Computed values

Crystal, Symmetry, Theory, Enthalpy of formation [eV per atom], measured
HgS, No. 194, PBEsol, 0.0, "HgS (α (cinnabar), P3121): formation enthalpy -0.302 eV/atom (298 K)"
Nb3VN4, P-6m2, PBE, -1.1, -